rev-vdW-DF2 on r2SCAN+rVV10 geometries gives the reaction B-O + HF → B-F + H-O of one molecule with one B-O bond in borosilicate glass with four B to 15 Si (modelled as Si30B8O72) (at one 1.36 Å bond picked as typical, with the attacked B bonded to 3 O, and the leaving O to 1 B and 1 Si at an angle of 145° to the bond) (remark: not checked against measurements; the glass is a bond-switching model) a relative energy ΔE of the reactant complex (free gas + empty glass = 0) of -0.39 eV.
r2SCAN+rVV10 gives the reaction Si-CH3 + HF → Si-F + CH4 of one molecule with one Si-CH3 bond in organosilicate glass (SiCOH) with one methyl group to three Si (modelled as Si30C10O55H30) (at one 1.83 Å bond picked as typical, with the attacked Si bonded to 3 O and 1 C, and the leaving C to 3 H and 1 Si at angles of 110°, 110° and 112° to the bond) (remark: not checked against measurements; the glass is a bond-switching model) a relative energy ΔE of the reactant complex (free gas + empty glass = 0) of -0.45 eV.
r2SCAN+rVV10 gives the reaction Si-Si + H2 → Si-H + H-Si of one molecule with one Si-Si bond in hydrogenated amorphous silicon (a-Si:H) containing 10% hydrogen (H₁₂Si₁₀₈ supercell) (at one 2.43 Å bond picked for a low product, with the attacked Si bonded to 4 Si, and the leaving Si to 4 Si at angles of 62°, 91° and 119° to the bond) (remark: not checked against measurements; a learned potential made the glass; some cells of the glass have a lower form) a relative energy ΔE of the reactant complex (free gas + empty glass = 0) of 0.23 eV.
r2SCAN+rVV10 predicts that the reaction Si-C + H2O → Si-OH + H-C of one molecule with one Si-C bond in organosilicate glass (SiCOH) with CH2 as a quarter of its bridges (modelled as Si32C16O48H32) (at one 1.87 Å bond picked as typical, with the attacked Si bonded to 2 O and 2 C, and the leaving C to 2 H and 2 Si at angles of 108°, 108° and 120° to the bond) (remark: not checked against measurements; the glass is a bond-switching model) has a relative energy ΔE of the reactant complex (free gas + empty glass = 0) of -0.43 eV.
PBE0-D3(BJ) on r2SCAN+rVV10 geometries gives the reaction Si-C + H2 → Si-H + H-C of one molecule with one Si-C bond in a-SiOCN (11 at.% H, Si₄₀O₄₀N₁₈C₁₀H₁₄ supercell) (at one 1.99 Å bond picked for a low transition state, with the attacked Si bonded to 2 O, 1 N and 1 C, and the leaving C to 4 Si at angles of 101°, 109° and 119° to the bond) (remark: not checked against measurements; the glass is a bond-switching model) a relative energy ΔE of the reactant complex (free gas + empty glass = 0) of -0.16 eV.
PBE0-D3(BJ) on r2SCAN+rVV10 geometries gives the reaction Zr-O + H2O → Zr-OH + H-O of one molecule with one Zr-O bond in ZrSiO₄ with an amorphous structure (for one 2.09 Å Zr–O bond chosen for its low-energy transition state, attacked Zr coordinated by 5 O, leaving O by 3 Zr, Zr–O–Zr angles 98° and 149° to that bond) (remark: not checked against measurements; a learned potential made the glass; other bonds change too; the search is unsure in glasses with a metal) a relative energy ΔE of the reactant complex (free gas + empty glass = 0) of -1.27 eV.
r2SCAN+rVV10 predicts that the reaction Si-C + CH3OH → Si-OCH3 + H-C of one molecule with one Si-C bond in amorphous hydrogenated silicon carbonitride (a-SiCN:H) containing 39 at.% hydrogen (Si₃₆N₂₂C₂₈H₅₄ model) (single site chosen for a low-energy transition state: bond length 1.92 Å, Si under attack with 2 N and 2 C neighbors, departing C with 1 H and 3 Si neighbors and angles to the bond of 93°, 102° and 146°) (remark: not checked against measurements; the glass is a bond-switching model) has a relative energy ΔE of the reactant complex (free gas + empty glass = 0) of -0.59 eV.
r2SCAN+rVV10 predicts that the reaction Si-F + HCl → Si-Cl + HF of one molecule with one Si-F bond in amorphous fluorinated silicon oxide (SiOF) with 7 at.% fluorine (simulation cell Si₃₆F₈O₆₈) (one site selected for low final-state energy, d(Si–F) = 1.58 Å, attacked Si with 1 F and 3 O neighbors, leaving F with 1 Si) (remark: not checked against measurements; the glass is a bond-switching model) has a relative energy ΔE of the reactant complex (free gas + empty glass = 0) of -0.39 eV.
r2SCAN on r2SCAN+rVV10 geometries gives the reaction Si-CH3 + NH3 → Si-NH2 + CH4 of one molecule with one Si-CH3 bond in methylated silica glass (SiCOH) with equal numbers of methyl groups and Si atoms (simulation cell Si₂₂C₂₂O₃₃H₆₆) (single site chosen for a low-energy transition state: bond length 1.84 Å, Si under attack with 3 O and 1 C neighbors, departing C with 3 H and 1 Si neighbors and angles to the bond of 110°, 111° and 113°) (remark: not checked against measurements; the glass is a bond-switching model) a relative energy ΔE of the reactant complex (free gas + empty glass = 0) of 0.06 eV.
rev-vdW-DF2 on r2SCAN+rVV10 geometries predicts that the reaction Si-O + H2O → Si-OH + H-O of one molecule with one Si-O bond in SiO₂ with an amorphous structure (for one representative 1.62 Å Si–O bond, attacked Si coordinated by 4 O, leaving O by 2 Si, Si–O–Si angle 128°) (remark: not checked against measurements; a learned potential made the glass) has a relative energy ΔE of the reactant complex (free gas + empty glass = 0) of -0.26 eV.
PBE0-D3(BJ) on r2SCAN+rVV10 geometries predicts that the reaction Si-OH + HCl → Si-Cl + H2O of one molecule with one Si-OH bond in amorphous SiO2 with one OH group to six Si (modelled as Si36O75H6) (at one 1.62 Å bond picked as typical, with the attacked Si bonded to 4 O, and the leaving O to 1 H and 1 Si at an angle of 122° to the bond) (remark: not checked against measurements; the glass is a bond-switching model) has a relative energy ΔE of the reactant complex (free gas + empty glass = 0) of -0.35 eV.
PBE0-D3(BJ) on r2SCAN+rVV10 geometries predicts that the reaction Si-CH3 + HF → Si-F + CH4 of one molecule with one Si-CH3 bond in hydrogenated amorphous silicon carbide (a-SiC:H, 42 at.% H, Si₄₀C₄₄H₆₀ cell) (at one 1.88 Å bond picked for a low transition state, with the attacked Si bonded to 2 C and 2 Si, and the leaving C to 3 H and 1 Si at angles of 108°, 109° and 114° to the bond) (remark: not checked against measurements; the glass is a bond-switching model) has a relative energy ΔE of the reactant complex (free gas + empty glass = 0) of -0.18 eV.
r2SCAN on r2SCAN+rVV10 geometries predicts that the reaction Si-CH3 + HF → Si-F + CH4 of one molecule with one Si-CH3 bond in carbon-doped oxide (SiCOH) with two CH3 for every three Si (amorphous Si₂₇C₁₈O₄₅H₅₄ model) (single typical site: bond length 1.83 Å, Si under attack with 3 O and 1 C neighbors, departing C with 3 H and 1 Si neighbors and angles to the bond of 110°, 110° and 113°) (remark: not checked against measurements; the glass is a bond-switching model) has a relative energy ΔE of the reactant complex (free gas + empty glass = 0) of -0.39 eV.
r2SCAN on r2SCAN+rVV10 geometries gives the reaction Si-N + HF → Si-F + H-N of one molecule with one Si-N bond in Si₃N₄ with an amorphous structure (for one 1.78 Å Si–N bond chosen for its low-energy transition state, attacked Si coordinated by 4 N, leaving N by 3 Si, Si–N–Si angles 116° and 125° to that bond) (remark: not checked against measurements; a learned potential made the glass) a relative energy ΔE of the reactant complex (free gas + empty glass = 0) of 0.31 eV.
PBE0-D3(BJ) on r2SCAN+rVV10 geometries gives the reaction Si-O + HF → Si-F + H-O of one molecule with one Si-O bond in Hf₂Si₂O₅N₂ with an amorphous structure (at one 1.6 Å bond picked for a low transition state, with the attacked Si bonded to 3 O and 1 N, and the leaving O to 1 Si and 1 Hf at an angle of 137° to the bond) (remark: not checked against measurements; a learned potential made the glass; other bonds change too; the search is unsure in glasses with a metal) a relative energy ΔE of the reactant complex (free gas + empty glass = 0) of -0.41 eV.
PBE0-D3(BJ) on r2SCAN+rVV10 geometries gives the reaction Al-O + H2O → Al-OH + H-O of one molecule with one Al-O bond in amorphous Al2SiO5 (at one 1.8 Å bond picked as typical, with the attacked Al bonded to 4 O, and the leaving O to 3 Al at angles of 123° and 127° to the bond) (remark: not checked against measurements; a learned potential made the glass; other bonds change too; the search is unsure in glasses with a metal) a relative energy ΔE of the reactant complex (free gas + empty glass = 0) of 0.76 eV.